formula & symmetry & case & functional & remark & result \\
\hline
cobalt gallium germanide Co$_3$Ga$_2$Ge & Cmmm & - & r²SCAN & - & bulk modulus 186 GPa \\
YZrIrO6 & P21/c & - & r²SCAN & - & volume 12 Å³/atom \\
ZrSi2S6 & C2/c & - & r²SCAN+rVV10 & - & density 2.89 g/cm³; energy above competing phases 102 meV/atom; cohesive energy 4.78 eV/atom \\
Sm$_2$ScCoNiSi$_3$ & Cmc2$_1$ & - & r²SCAN & 4f moments left out & net magnetic moment 0.0 μB/atom \\
HgSbSe & R-3m & - & r²SCAN+D4 & - & shear modulus 6 GPa; Young's modulus 16 GPa \\
barium neodymium copper oxide BaNd$_2$CuO$_5$ & P4/mbm & - & r²SCAN & - & density 7.19 g/cm³; energy above competing phases -25 meV/atom \\
BeAl3B6O13(OH)3 & R3m & - & r²SCAN & - & bulk modulus 220 GPa \\
scandium iron arsenide ScFeAs$_2$ & P3m1 & - & r²SCAN & - & volume 21 Å³/atom \\
tantalum carbide Ta$_7$C & C2/m & - & r²SCAN & - & density 16.08 g/cm³; energy above competing phases 38 meV/atom; cohesive energy 8.14 eV/atom; states at Fermi level 0.87 per eV per atom \\
Co$_2$Sb$_2$O$_5$ & C2/m & - & r²SCAN+U+rVV10 & - & net magnetic moment 0.0 μB/atom \\
calcium manganese germanide CaMn$_3$Ge & I4/mmm & - & r²SCAN & the magnetic order is undecided & largest atomic moment 3.91 μB; magnetisation 0.00 T; size of the spin polarisation at Fermi level 0.00 %; lead of parallel spins over the best other order -177 meV per magnetic atom \\
hafnium antimonide Hf$_2$Sb & I4/mmm & - & r²SCAN & - & net magnetic moment 0.0 μB/atom \\
Ca2FeNbO6 & C2/c & - & r²SCAN & - & density 4.61 g/cm³; energy above competing phases 29 meV/atom; cohesive energy 6.07 eV/atom \\
Sc$_2$Te$_2$Se & P-1 & - & r²SCAN+rVV10 & - & computed least direct gap 0.71 eV \\
(BF$_3$)(PF$_3$) & P2$_1$ & - & r²SCAN+rVV10 & - & volume 14 Å³/atom \\
OsSbO4 & P21/m & - & r²SCAN & - & shear modulus 38 GPa; Young's modulus 103 GPa \\
intermetallic CuZn & P2$_1$3 & (110) slab & r²SCAN & - & surface energy 1.4 J/m2 \\
SrTiCu & P4mm & - & r²SCAN & - & volume 27 Å³/atom \\
double perovskite Ca2MnWO6 & - & - & r²SCAN+U & - & bulk modulus 145 GPa \\
magnesium niobium oxide Mg$_3$Nb$_6$O$_{11}$ & P-3m1 & - & HSE & - & computed band gap 1.2 eV \\
lanthanum vanadium oxide La$_2$VO$_5$ & P2$_1$ & - & r²SCAN+U & - & volume 13 Å³/atom \\
Zn3MnVN4 & P1 & - & r²SCAN & - & volume 12 Å³/atom \\
lanthanum niobium sulfide La$_3$NbS$_5$ & Cm & - & r²SCAN+rVV10 & - & net magnetic moment 0.0 μB/atom \\
tantalum cobalt silicide Ta$_2$Co$_3$Si & Cmcm & - & r²SCAN & the magnetic order is undecided & net magnetic moment 0.0 μB/atom \\